Task: estimate the rev-vdW-DF2//r2SCAN+rVV10 result for the reaction MoH2(PhEt)* + H2 → MoH3(PhEt·H)* on Si(100)-(2×1), with one H on each dimer atom, carrying the product of Mo(PhEt)2 → Mo(PhEt)* + PhEt (with further changes of bonds) (slab cell with a surface area of 1.18 nm²) (remark: not checked against measurements; a lower path may exist; the precursor's own reaction is doubtful).
Answer: transition-state energy relative to the adsorbed state 1.54 eV and transition-state energy relative to the separated reactants 1.47 eV

Q: What does transition-state theory on optB88-vdW//r2SCAN+rVV10 give for the reaction Ru(EtCp)2 → C14H17Ru* + H* (by C-H scission, and then H2O leaves to the gas; Ru(EtCp)2 = bis(ethylcyclopentadienyl)ruthenium) at a full inhibitor layer of (dimethylamino)trimethylsilane (bound by SiMe3(NMe2) + H* → SiC3H9* + C2H7N; 2.8 per nm²) on wurtzite CoO(0001) with 5.7 bridging OH per nm² (a model of native cobalt oxide) (at a gas pressure of 10 Pa, in a 1.40 nm² simulation cell) (remark: not checked against measurements; from a constrained structure, not a true saddle; the highest top is that of the by-product's leaving; the true top may be higher; this method nearly closes the oxide's gap; with estimated vibrations)?
A: The Arrhenius activation energy of the reaction from the adsorbed state at 250 °C is 2.82 eV, the log10 k_fwd (k_fwd in s⁻¹, adsorbed reactant) at 250 °C is -14.0 and the log10 γ (γ = reaction probability per collision) at 250 °C is -25.5.

Q: What does r2SCAN+rVV10 give for the reaction AlH3(NMe3) → AlH3* + NMe3 (AlH3(NMe3) = trihydrido(trimethylamine)aluminium) at a full inhibitor layer of (dimethylamino)trimethylsilane (bound by SiMe3(NMe2) + H* → SiC3H9* + C2H7N; 2.8 per nm²), less one molecule per cell, on amorphous SiO2 surface with an OH density of 4.1 nm⁻² (slab cell with a surface area of 1.45 nm²) (remark: not checked against measurements; one patch of a glass that a learned potential made; the slab has a lower form)?
A: The energy of the separated products relative to the separated reactants is 0.54 eV.

Q: What does optB88-vdW//r2SCAN+rVV10 give for a full inhibitor layer of (dimethylamino)trimethylsilane (bound by SiMe3(NMe2) → SiC5H14N* + ½ H2) on clean Ir(111) surface (grafting density 1.9 molecules/nm², 1.59 nm² simulation cell) (remark: r2SCAN+rVV10 missed its lab check on layers' densities and losses)?
A: The average energy change of the reaction per molecule is -0.98 eV.

Task: estimate the r2SCAN+rVV10 result for the reaction [C4H9O3P]H* + MoO2Cl2 → [C4H9O3P]MoO2Cl* + HCl at a full inhibitor layer of butylphosphonic acid (bound by BuPO3H2 + OH* → PC4H10O3* + H2O; 1.4 per nm²) on amorphous WO3 with 4.1 OH/nm² (model of the native oxide on W) (slab cell with a surface area of 1.46 nm²) (remark: not checked against measurements; one patch of a glass that a learned potential made).
Answer: transition-state energy relative to the separated reactants -0.22 eV, transition-state energy relative to the adsorbed state 0.61 eV, reaction energy from the separated reactants to the adsorbed products -0.52 eV and energy of the separated products relative to the separated reactants -0.12 eV

Q: What does r2SCAN+rVV10 give for the reaction [C4H10O3Si]H* + MoCl5 → [C4H10O3Si]MoCl4* + HCl at a full inhibitor layer of butyltrihydroxysilane (bound by Si(nBu)(OH)3 + NH2* → SiC4H11O3* + NH3; 3.4 per nm²) on amorphous Si3N4 film surface with NH2 and NH site densities of 4.3 and 4.3 nm⁻², respectively (slab cell with a surface area of 1.16 nm²) (remark: not checked against measurements; its edge-sharing tetrahedra may be unusually reactive; one patch of a glass that a learned potential made; the slab has a lower form)?
A: The reaction energy from the separated reactants to the adsorbed products is -0.10 eV and the energy of the separated products relative to the separated reactants is 0.08 eV.

Task: estimate the rev-vdW-DF2//r2SCAN+rVV10 result for tricarbonyl(trimethylenemethane)ruthenium adsorbed on a full inhibitor layer of diethyl disulfide (bound by Et2S2 → 2 C2H5S*; 2.5 per nm²), less one molecule per cell, on bare Ru(0001) (1.57 nm² cell) (remark: not checked against measurements).
Answer: molecular ΔE_ads (negative for binding) -1.27 eV

Q: What does transition-state theory on optB88-vdW//r2SCAN+rVV10 give for Mo(CO)6 adsorbed on a full inhibitor layer of butylamine (bound by BuNH2 → C4H10N* + ½ H2; 5.6 per nm²) on bare TiN(100) (1.78 nm² cell) (remark: not checked against measurements; its electronic state is in doubt; with estimated vibrations)?
A: The log10 of the molecular desorption rate constant in s⁻¹ at 150 °C is 12.7.

Q: What does r2SCAN+rVV10 give for the reaction MoF6 → MoF5* + F* at a full inhibitor layer of acetylacetone (enol) (bound by Hacac → C5H7O2* + ½ H2; 3.3 per nm²) on bare Mo(110) (1.54 nm² cell) (remark: not checked against measurements; the adsorbed precursor is ionized, so this holds only at about one per cell)?
A: The transition-state energy relative to the adsorbed state is 1.60 eV.

Task: estimate the rev-vdW-DF2//r2SCAN+rVV10 result for the reaction Si2H6 → SiH2(SiH3)* + H* on bare Ge(100) in the p(2×2) buckled-dimer reconstruction (slab cell with a surface area of 1.28 nm²) (remark: r2SCAN+rVV10 missed its lab check on barriers; a lower path may exist).
Answer: transition-state energy relative to the adsorbed state 0.55 eV and transition-state energy relative to the separated reactants 0.09 eV

Task: estimate the r2SCAN+rVV10 result for the reaction O-H* + Hf(NMe2)4 → O-Hf(NMe2)3* + HNMe2 (Hf(NMe2)4 = tetrakis(dimethylamido)hafnium) at a full inhibitor layer of HCOOH (bound by HCOOH + OH* → CHO2* + H2O; 6.7 per nm²), less one molecule per cell, on amorphous HfO2 with 6.7 OH per nm² (1.19 nm² cell) (remark: an unconfirmed saddle; one patch of a glass that a learned potential made; other bonds change too; the inhibitors move aside, over an unknown barrier).
Answer: H–N distance of the forming or breaking bond in the activated complex 1.47 Å, Hf–O distance of the forming or breaking bond in the activated complex 3.48 Å, O–H distance of the forming or breaking bond in the activated complex 1.13 Å and Hf–N distance of the forming or breaking bond in the activated complex 2.12 Å

Task: estimate the transition-state theory on r2SCAN+rVV10 result for the reaction Hf(MeCp)2Me(OMe) → Hf(MeCp)2(OMe)* + Me* (Hf(MeCp)2Me(OMe) = methoxo(methyl)bis(methylcyclopentadienyl)hafnium) at a full inhibitor layer of aniline (bound by aniline → C6H6N* + ½ H2; 2.7 per nm²), less one molecule per cell, on bare W(110) (1.48 nm² cell, gas at 10 Pa) (remark: not checked against measurements; a lower path may exist; an unconfirmed saddle; with estimated vibrations).
Answer: Arrhenius activation energy of the reaction from the adsorbed state at 250 °C 0.82 eV, log10 of the first-order pre-exponential factor for reaction of the adsorbed species in s⁻¹ at 250 °C 9.7, log10 k_fwd (k_fwd in s⁻¹, adsorbed reactant) at 250 °C 1.8 and log10 of the site-normalized forward reaction rate in s⁻¹ at 250 °C, treating the reaction as irreversible -2.1

Q: What does transition-state theory on rev-vdW-DF2//r2SCAN+rVV10 give for bis(ethylbenzene)molybdenum adsorbed on bare Co(0001) (1.47 nm² cell) (remark: this method missed its lab check on desorption; a structure isn't fully relaxed; the adsorbed molecule has a nearly broken bond)?
A: The Arrhenius E_des for intact molecular desorption at 250 °C is 1.70 eV, the log10 of the molecular desorption rate constant in s⁻¹ at 150 °C is -2.8, the log10 of the molecular desorption rate constant in s⁻¹ at 250 °C is 1.1, the log10 of the molecular desorption rate constant in s⁻¹ at 350 °C is 3.7 and the log10 of the molecular desorption rate constant in s⁻¹ at 450 °C is 5.5.

Q: What does r2SCAN+rVV10 give for H2 adsorbed on Cu2O(100) with 5.6 bridging OH per nm² (a model of copper's native oxide), carrying the product of Mo(C6H6)2 → C12H11Mo* + H* (by C-H scission) (slab cell with a surface area of 1.43 nm²) (remark: not checked against measurements; the precursor's own reaction is doubtful)?
A: The molecular ΔE_ads (negative for binding) is -0.11 eV.

Q: What does transition-state theory on rev-vdW-DF2//r2SCAN+rVV10 give for the reaction HfCp2Me2 → HfC11H13* + CH3* (HfCp2Me2 = bis(cyclopentadienyl)dimethylhafnium) at a full inhibitor layer of aniline (bound by aniline → C6H6N* + ½ H2; 5.4 per nm²), less one molecule per cell, on clean Cu(111) surface (at a gas pressure of 10 Pa, in a 1.48 nm² simulation cell) (remark: not checked against measurements; a surface atom is drawn up, over an unknown barrier; from a constrained structure, not a true saddle; with estimated vibrations)?
A: The log10 k_fwd (k_fwd in s⁻¹, adsorbed reactant) at 250 °C is -31.8.

Task: estimate the transition-state theory on HSE06-D3(BJ)//r2SCAN+rVV10 result for tricarbonyl(trimethylenemethane)ruthenium adsorbed on Si0.5Ge0.5(100) with Si–Ge dimers each carrying OH on the Si and H on the Ge, the OH alternating sides along the row (at a gas pressure of 10 Pa, in a 1.22 nm² simulation cell) (remark: not checked against measurements; one random arrangement of the alloy).
Answer: log10(equilibrium coverage) of the molecularly adsorbed species at 250 °C, as a fraction of sites and with reactions neglected -8.0

Task: estimate the transition-state theory on optB88-vdW//r2SCAN+rVV10 result for the reaction HfCl4 → HfCl3* + Cl* at a full inhibitor layer of aniline (bound by aniline → C6H6N* + H*; 1.7 per nm²) on clean RuO2(110) (at a gas pressure of 10 Pa, in a 1.18 nm² simulation cell) (remark: not checked against measurements; an unconfirmed saddle; its electronic state is in doubt; r2SCAN+rVV10's magnetism here may be an artefact; the inhibitors move aside, over an unknown barrier; the product can fall back, so it assumes a further step that takes 1 s; with estimated vibrations).
Answer: log10(net TOF / s⁻¹) at 150 °C, without competing reactions 2.0, log10(net TOF / s⁻¹) at 250 °C, without competing reactions 1.6 and log10(net TOF / s⁻¹) at 350 °C, without competing reactions 1.4

Q: What does r2SCAN+rVV10 give for H2 adsorbed on amorphous Ta2O5 with 4.7 OH per nm², carrying the product of Mo(cht)(CO)3 → Mo(cht)(CO)2* + CO (1.27 nm² cell) (remark: one patch of a glass that a learned potential made; the slab has a lower form)?
A: The closest H···Ta contact, H of the molecule to Ta of the surface is 2.62 Å and the Q_Bader(adsorbate) is 0.01 e.

Task: estimate the rev-vdW-DF2//r2SCAN+rVV10 result for an inhibitor layer of butanethiol (bound by BuSH → C4H9S* + ½ H2) on clean Ta(110) surface (slab cell with a surface area of 1.23 nm²) (remark: r2SCAN+rVV10 missed its lab check on layers' densities and losses).
Answer: differential reaction energy per molecule between coverages of 0 and 0.8 nm⁻² -3.24 eV

Q: What does transition-state theory on rev-vdW-DF2//r2SCAN+rVV10 give for the reaction RuEt(CO)2* + H2 → RuH(CO)2* + C2H6 on amorphous Al2O3 with 7.2 OH per nm², carrying the product of O-H* + RuCpEt(CO)2 → O-RuEt(CO)2* + CpH (at a gas pressure of 10 Pa, in a 1.11 nm² simulation cell) (remark: not checked against measurements; a higher saddle may lie on the way; one patch of a glass that a learned potential made; the precursor's own reaction is doubtful; the slab has a lower form)?
A: The log10(net TOF / s⁻¹) at 150 °C, without competing reactions is -5.3, the log10(net TOF / s⁻¹) at 250 °C, without competing reactions is -3.8, the log10(net TOF / s⁻¹) at 350 °C, without competing reactions is -2.8 and the log10(net TOF / s⁻¹) at 450 °C, without competing reactions is -2.1.

Task: estimate the HSE06-D3(BJ)//r2SCAN+rVV10 result for tricarbonyl(trimethylenemethane)ruthenium adsorbed on a full inhibitor layer of ethanol (bound by EtOH + OH* → C2H5O* + H2O; 3.4 per nm²) on amorphous MoO3 with 4.1 OH per nm² (a model of molybdenum's native oxide) (1.46 nm² cell) (remark: not checked against measurements; one patch of a glass that a learned potential made).
Answer: molecular ΔE_ads (negative for binding) -0.76 eV

Q: What does rev-vdW-DF2//r2SCAN+rVV10 give for the reaction N-H* + SiMe3(NMe2) → N-SiMe3* + HNMe2 (SiMe3(NMe2) = (dimethylamino)trimethylsilane) on θ-TaN(0001) slab with a complete layer of NH sitting where the next N atoms would be (slab cell with a surface area of 0.89 nm²) (remark: r2SCAN+rVV10 missed its lab check on barriers; a structure isn't fully relaxed; its electronic state is in doubt)?
A: The transition-state energy relative to the adsorbed state is 2.84 eV and the transition-state energy relative to the separated reactants is 2.26 eV.

Q: What does HSE06-D3(BJ)//r2SCAN+rVV10 give for the reaction O-H* + HfCp(NMe2)3 → O-Hf(NMe2)3* + CpH (with further changes of bonds; HfCp(NMe2)3 = (cyclopentadienyl)tris(dimethylamido)hafnium) on hydroxylated rutile SnO2(110), with 4.7 terminal OH and 4.7 bridging OH per nm² (1.29 nm² cell) (remark: r2SCAN+rVV10 missed its lab check on barriers; a higher saddle may lie on the way; a lower path may exist; an electron probably moves on adsorption; sensitive to the slab's thickness)?
A: The transition-state energy relative to the adsorbed state is 1.04 eV.

Q: What does HSE06-D3(BJ)//r2SCAN+rVV10 give for a full inhibitor layer of butanethiol (bound by BuSH + OH* → C4H9S* + H2O) on GaN(0001), with OH on three in four of the top Ga atoms and H2O on the rest (1.05 nm² cell, 2.9 molecules per nm²) (remark: r2SCAN+rVV10 missed its lab check on layers' densities and losses; another form might fill its gaps; the slab has a lower form; this layer may not form)?
A: The average energy change of the reaction per molecule is -0.28 eV.